First-principles data

Q: What does binary-encounter-Bethe (BEB) theory on G0W0 levels//ωB97X-D3(BJ) give for gaseous MnI (name: manganese monoiodide) (remark: not checked against measurements)?
A: The σ_ion (total, electron impact, 8 eV) is 0.0389 Å², the σ_ion (total, electron impact, 10 eV) is 0.643 Å², the σ_ion (total, electron impact, 12 eV) is 2.02 Å², the σ_ion (total, electron impact, 15 eV) is 3.93 Å², the σ_ion (total, electron impact, 20 eV) is 6.27 Å² and the σ_ion (total, electron impact, 30 eV) is 8.80 Å².

Q: What does binary-encounter-Bethe (BEB) theory on G0W0 levels//ωB97X-D3(BJ) give for gaseous Si(NMe2)2(OEt) (name: bis(dimethylamido)(ethoxo)silicon) (remark: not checked against measurements)?
A: The σ_ion (total, electron impact, 8 eV) is 0.131 Å², the σ_ion (total, electron impact, 10 eV) is 0.808 Å², the σ_ion (total, electron impact, 12 eV) is 1.81 Å², the σ_ion (total, electron impact, 15 eV) is 4.33 Å², the σ_ion (total, electron impact, 20 eV) is 10.5 Å² and the σ_ion (total, electron impact, 30 eV) is 19.5 Å².

Task: estimate the binary-encounter-Bethe (BEB) theory on G0W0 levels//ωB97X-D3(BJ) result for gaseous Si(NMe2)2(OMe) (name: bis(dimethylamido)(methoxo)silicon) (remark: not checked against measurements).
Answer: σ_ion (total, electron impact, 8 eV) 0.125 Å², σ_ion (total, electron impact, 10 eV) 0.785 Å², σ_ion (total, electron impact, 12 eV) 1.75 Å², σ_ion (total, electron impact, 15 eV) 4.00 Å², σ_ion (total, electron impact, 20 eV) 9.48 Å² and σ_ion (total, electron impact, 30 eV) 17.5 Å²

Task: estimate the binary-encounter-Bethe (BEB) theory on G0W0 levels//ωB97X-D3(BJ) result for gaseous ReO(NH2) (name: amidooxorhenium) (remark: not checked against measurements).
Answer: σ_ion (total, electron impact, 8 eV) 0.0661 Å², σ_ion (total, electron impact, 10 eV) 0.586 Å², σ_ion (total, electron impact, 12 eV) 1.32 Å², σ_ion (total, electron impact, 15 eV) 2.68 Å², σ_ion (total, electron impact, 20 eV) 4.91 Å² and σ_ion (total, electron impact, 30 eV) 7.77 Å²